thermal ALD of Rh on Rh(111) from RhCp(CO)2, then N2O, doses: 10 Pa for 2 s then 100 Pa for 10 s, with 5 s purges; a mean-field microkinetic model on r²SCAN+rVV10//rev-vdW-DF2 (worse than guessing on published processes) (remark: this model missed its lab check; the model has no sink for the precursor's carbon, so any that stays limits growth; the slab's lower magnetic state isn't used; no growth of Rh, with solid C favoured; that may be false, as this functional puts deposition too far uphill); net Rh growth per cycle (200 °C): 0.028 atoms/nm²
a-HfO<sub>2</sub> functionalized with OH at 6.7 groups/nm², surface O atom (bonded to H and 3 Hf; 2.5 Å below the adsorbate-free surface's top heavy atom) beside intact adsorbed SiMe2Cl2, coverage 0.84 × 10¹⁴ cm⁻²; r²SCAN ΔSCF on r²SCAN+rVV10 geometries (remark: its lab check passed, but had no case like this; one small patch, and a learned potential made the glass; at best metastable, as a reacted form is lower; a bond of the surface opens); core-level O 1s binding energy (from the vacuum level of the adsorbate-free surface, calibrated to one measured line): 536.99 eV; core-level O 1s binding-energy shift (relative to the substrate's own line): 2.64 eV; initial-state part of the O 1s shift (relative to the substrate's own line): 1.72 eV; final-state (screening) part of the O 1s shift (relative to the substrate's own line): 0.92 eV
bare Pd(111), F atom (in F5W; bonded to W; F-W 1.89 Å; one of 4 alike) of the adsorbed product of the step WF6 → WF5* + F*, coverage 0.95 per nm²; RPBE ΔSCF on r²SCAN+rVV10 geometries (remark: not checked against measurements; the product may have lower forms); core-level F 1s binding-energy shift (relative to F bonded to W in gaseous WF6, after adding the adsorbate-free surface's work function): -4.43 eV
α-germanium, complex of substitutional P and substitutional In (PGe–InGe), lowest-energy configuration for each charge state; HSE06; change in formation energy at a hydrostatic volume change of -1.5% (charge 0): 42 meV; change in formation energy at a hydrostatic volume change of +1.5% (charge 0): -41 meV; change in formation energy at -2% biaxial strain in the (001) plane (charge 0): 67 meV; change in formation energy at +2% biaxial strain in the (001) plane (charge 0): -76 meV; change in formation energy at -1% strain under uniaxial stress along [110] (charge 0): 17 meV; change in formation energy at +1% strain under uniaxial stress along [110] (charge 0): -18 meV
wurtzite ZnO, clean (10-10) surface, ordered monolayer of the alcohol C12H26O (R-OH → RO* + H*, R = dodecyl, H* on a surface anion), molecules packed at 4.47 per nm², 3 to a cell; rev-vdW-DF2 (remark: this kind of calculation missed its lab check; such changes were mostly too negative; protons moved, so the layer isn't quite the equation's product); change in work function on coating (the step in the vacuum level, with no band bending): -0.95 eV
hydroxylated α-cristobalite SiO<sub>2</sub>(101) (single silanols, 4.9 OH/nm²), band of the antisymmetric Si-O stretch of O bonded to Mg and two Si (mixed with the bend of OH bonded to Si; 2 modes per cell) at the reacting site before the step Mg-O-H* + Hf(NMe2)4 → Mg-O-Hf(NMe2)3* + HNMe2 (earlier: MgCp2 binds at O-H and loses Cp as CpH, then H2O replaces the grafted group's Cp with OH, releasing CpH), supercell cross-section 1.6 nm²; rev-vdW-DF2 (remark: not checked against measurements; other bonds also changed, which the equation doesn't show); infrared intensity (per cell, field normal to the surface): 30 km/mol
Ir in Fm3̄m, substitutional Bi atom; optB86b-vdW on r²SCAN geometries (remark: not checked against measurements); solution energy (against bulk Bi): 2.78 eV
F/D0_23-ZrAl<sub>3</sub>(110) (Al-terminated), with F as atoms, cell cross-section 1.47 nm^2; rev-vdW-DF2 (remark: not checked against measurements); mean formation energy per adsorbate (0.7 per nm², against F2(g)): -4.61 eV; mean formation energy per adsorbate (2.0 per nm², against F2(g)): -4.61 eV
amorphous oxide with a metal composition of In:Ga:Zn = 4:1:1, O atom (bonded to 4 In; 3.80 Å from the defect) at interstitial H (charge +1; as a hydroxyl; nearest metals In at 2.7 Å, Zn at 2.7 Å, Zn at 2.8 Å, In at 2.8 Å and In at 2.9 Å); r²SCAN (remark: such values missed their lab check; a learned potential made the glass); quadrupole coupling C_Q of ¹⁷O: -2.65 MHz; field-gradient asymmetry η: 0.30
cleavage of the Si–O bond of Si(CH<sub>3</sub>)<sub>2</sub>(OH)–OSi(OH)<sub>3</sub>, a molecular model of a low-κ organosilicate dielectric, by HF together with HCl in water, reactants plus 3 explicit H2O, preformed etchant complex conc. 1 M, associative mechanism; ωB97M-V/SMD//B3LYP-D4 (remark: this method missed its lab check); electronic energy of the reactant complex relative to the separated reactants: -71.2 kJ/mol; electronic energy of the first transition state relative to the separated reactants (Si-F forms and 2 H transfers): -32.7 kJ/mol; electronic energy of the intermediate relative to the separated reactants (adduct): -45.0 kJ/mol; electronic energy of the second transition state relative to the separated reactants (Si-O breaks and 2 H transfers): -12.4 kJ/mol; electronic energy of the product complex relative to the separated reactants: -81.3 kJ/mol
cubic diamond (carbon), substitutional Hf (HfC), charge -1, spin 1/2, about D2d symmetry, nucleus: Hf with 12 C at 1.92 to 2.60 Å, part of the defect and with the most spin; DD-PBE0 on HSE06 geometries (remark: hardly checked against measurements for such a metal; the orbital term is left out, and may be large; the isotropic part lacks core polarization); isotropic ¹⁷⁷Hf hyperfine coupling a: -10.6 MHz; axial ¹⁷⁷Hf hyperfine coupling b (A∥ = a + 2b): -8.92 MHz
isolated Cu(ads) on biaxially strained Au(111) (ε = −1.5%, compressive); r²SCAN+rVV10 (remark: this method missed its lab check on metal adatoms); adsorption energy from the free atom (negative if bound): -2.973 eV
tetragonal iridium oxide (IrO<sub>2</sub>) in P4<sub>2</sub>/mnm, Mg hopping between interstitial positions; PBEsol on r²SCAN geometries (remark: not checked against measurements; a structure wasn't relaxed in its final electronic state); solution energy at the highest saddle (against bulk Mg): -0.13 eV
interstitial oxygen near the HfO<sub>2</sub>/Ge(001) heterointerface, 1.1 Å into the Ge from interface 1, the upper (001) face of Ge against HfO2, bonded to 2 Ge at charge +2, bonded to 1 Ge + 1 Hf at charge -2; HSE06 (remark: one site in one model; its rebonding leaves an atom further out short of a bond; its depth differs with its charge); net spin moment (charge state -2): 0.00 μB; length of the O atom's shortest bond, to Ge (charge state -2): 1.743 Å; intrinsic atomic orbital (IAO) charge of the O atom (charge state -2): -0.84 e
P21/c Hf<sub>0.5</sub>Zr<sub>0.5</sub>O<sub>2</sub> co-doped with 6.25% La and 6.25% Gd on the cation sublattice, charge-compensated by vacancies on 3.12% of O sites, no applied stress, one SQS realization with cell contents Hf<sub>14</sub>Zr<sub>14</sub>La<sub>2</sub>Gd<sub>2</sub>O<sub>62</sub>; r²SCAN+rVV10; mean Bader charge of La: 2.14 e; mean Bader charge of Hf: 2.71 e; mean Bader charge of Zr: 2.67 e; mean Bader charge of Gd: 2.20 e; mean Bader charge of O: -1.36 e
MgO(100) at zero adsorbate coverage, reaction MgCl2(DME)* + 2 H* (on O) → Mg vacancy holding 2 H + MgCl2(DME)(g) (DME = 1,2-dimethoxyethane) at a top Mg atom (originally bonded to 5 O), 1.41 nm^2 surface supercell; r²SCAN+rVV10 (remark: not checked against measurements; a state may be metastable); desorption energy of the etch product: 2.84 eV
rutile titanium dioxide in P4<sub>2</sub>/mnm, Cr substitutional on Ti (CrTi), net spin moment: 2 μB for charge 0, 3 μB for charge -1; HISS + one-dimensional multiphonon theory with HSE06 coupling (remark: depends on the cell's size; the host also self-traps holes; near or past the s-wave limit, so it only shows fast capture; such values missed their lab check badly, and real capture can be far faster); direct multiphonon capture cross-section at 300 K (hole capture at charge -1): 1.8e-14 cm²
A-type lanthanum oxide, Co substitutional on La (CoLa), μ<sub>tot</sub>(q = -1) = 3 μB, μ<sub>tot</sub>(q = -2) = 2 μB, q = -1 in a metastable atomic configuration; HISS (remark: it has rearranged away from the named sites; the carrier changes its orbital on the way; from an extrapolated curve; such barriers missed their lab check, and real ones can be far lower); classical capture barrier from the configuration-coordinate curves (electron capture at charge -1): 0.02 eV
Rh at the Σ5 (310)[001] symmetric tilt grain boundary in bcc Mo, one solute atom per 0.78 nm²; RPBE (remark: only its sign in r2SCAN was checked against measurements); Rice-Wang change in the work of separation per solute atom (negative if embrittling) (solute at its most stable site on either fracture surface): -0.68 eV
Si dangling bond (backed by three Si) with added S near the interface of SiO2 on Si0.75Ge0.25(001) strained to Si, at a depth of 0.8 Å in the Si<sub>0.75</sub>Ge<sub>0.25</sub> from interface 2; HSE06 (remark: one site in one model; the passivant also bonds to other atoms; the defect moves or rebonds away from this site; this method missed its lab check); isotropic Si-29 hyperfine coupling of the atom with the most spin (charge state 0): -305.9 MHz
niobium-doped β-Ga<sub>2</sub>O<sub>3</sub> (C2/m) at a doping level of 6.3×10²⁰ cm⁻³ (1.67% of the gallium sites), ordered array of neutral impurities, 6 nearest-neighbor O, pure host's r2SCAN lattice, local symmetry C<sub>s</sub>, spin-orbit coupling neglected; LAK on r²SCAN geometries (remark: not checked against measurements; dopant states pin the Fermi level, so the carrier count is an estimate); band velocity relative to the undoped band's (corrected for the array's band folding, conduction band, at the level that one electron per dopant would reach): 0.94; spectral weight kept by the unfolded band (conduction band, at the level that one electron per dopant would reach): 93 %; share of the band on Nb (conduction band, at the level that one electron per dopant would reach): 5.2 %; share of the band on the replaced atom before doping (conduction band, at the level that one electron per dopant would reach): 0.9 %
3C-silicon carbide, complex of a B substitutional on Si and an Al substitutional on Si (BSi–AlSi), lowest-energy configuration for each charge state; r²SCAN (remark: the pair may not be bound; not checked against measurements); transition level above valence band (-1/-2): 0.76 eV; pressure coefficient of the transition level's height above the valence band (-1/-2): 3 meV/GPa; pressure coefficient of the transition level's depth below the conduction band (-1/-2): -6 meV/GPa
RuO2 in P42/mnm, C trapped at a vacancy of Ru, C next to 3 O, including the vacancy's formation, C taken from diamond, removed Ru referred to the pure element; PBEsol on rescaled r²SCAN geometries (remark: not checked against measurements; run without spin, though r2SCAN would give the crystal moments); solution energy (without zero-point energy): 2.01 eV
HfS<sub>2</sub> (P-3m1) with 11.1% of the Hf sites occupied by Re (1.7×10²¹ cm⁻³), periodically doped bulk layered solid, neutral dopants, cell held at the pristine r2SCAN+rVV10 size and shape, no spin-orbit interaction; HSE06 on r²SCAN+rVV10 geometries (remark: not checked against measurements; other states lie between the host-like edges); calculated change in the band gap on doping (between the host-like band edges): 0.001 eV; calculated gap between the doped cell's filled and empty bands (at the sampled k-points): 1.623 eV
reaction Ni(tmeda)Cl2* → Ni(tmeda)Cl* + Cl* on Ni/Si-terminated NiSi(111) precovered with 5.2 CH3 per nm², 1.54 nm² cell, tmeda: tetramethylethylenediamine; optB88-vdW//rev-vdW-DF2 (remark: the same calculation in rev-vdW-DF2 missed its lab check on clean surfaces' barriers; DFT didn't follow the whole path; it binds differently on the clean surface); energy of the transition state less that on the clean surface, both relative to the gas: 2.42 eV
cubic tantalum nitride (TaN) in Fm-3m, freestanding 2.2 nm (100) film, 10-layer slab; r²SCAN; relaxed interlayer spacing (layers 1 and 2 from the top): 2.245 Å; relaxed interlayer spacing (layers 2 and 3 from the top): 2.251 Å; relaxed interlayer spacing (layers 3 and 4 from the top): 2.269 Å
cubic rocksalt (B1) AlN with beryllium and titanium substituting 4.17% and 4.17% of the cations, respectively, no applied stress, one SQS realization with cell contents Al<sub>44</sub>Be<sub>2</sub>Ti<sub>2</sub>N<sub>48</sub>; HSE06 on r²SCAN+rVV10 geometries (remark: this method missed its lab check); calculated band gap (counting any defect levels): 3.02 eV
Ru_i in amorphous MgAl<sub>2</sub>O<sub>4</sub>, q = +1 e, Fermi level in mid-gap, arithmetic mean over the global-minimum sites of the cells; PBEsol on r²SCAN geometries (remark: not checked against measurements; a learned potential made the glass); solution energy (against bulk Ru): 4.80 eV; solution energy (against a free Ru atom): -2.97 eV
bare tetragonal SrTiO3(001), SrO-ended, ordered monolayer of the amine C10H6F17N (R-NH2 → RNH2*, R = 1H,1H,2H,2H-perfluorodecyl), molecules packed at 3.3 per nm², 1 to a cell; rev-vdW-DF2 (remark: this kind of calculation missed its lab check; such changes were mostly too negative); change in work function on coating (the step in the vacuum level, with no band bending): -0.35 eV
cubic ruthenium aluminide (RuAl) in Pm-3m, random substitution of aluminum by gallium, c = 6.1/100 per lattice site, or 12% relative to Al sites only, static ions, directional average; LDA + Kubo-Greenwood on PBEsol geometries (remark: the extrapolation to zero broadening is over 20% unsure); residual resistivity: 2.2 μΩ cm; residual resistivity per defect concentration: 0.36 μΩ cm per % of sites
amorphous In-Ga-Zn oxide (In:Ga:Zn = 2:1:2), In atom (bonded to 6 O; 2.76 Å from the defect) at interstitial H (charge -1; as a hydroxyl; nearest metals In at 2.6 Å, Zn at 2.6 Å, Zn at 2.6 Å, In at 2.7 Å and In at 2.8 Å); HSE06 on r²SCAN geometries (remark: such values missed their lab check, which had only other elements; a learned potential made the glass; it may ionize in a larger cell; metals trap two of the electrons, and in HSE06 such forms are almost never as stable as charge +1); quadrupole coupling C_Q of ¹¹⁵In: 211 MHz
cubic yttrium oxide, Sb substitutional on Y (SbY), lowest-energy configuration for each charge state; DD-r²SCAN (remark: not checked against measurements); lowest principal value of the elastic dipole (positive if it expands the crystal) (charge +2, Fermi level at the valence band top): -10.6 eV; middle principal value of the elastic dipole (positive if it expands the crystal) (charge +2, Fermi level at the valence band top): -10.6 eV; highest principal value of the elastic dipole (positive if it expands the crystal) (charge +2, Fermi level at the valence band top): -7.6 eV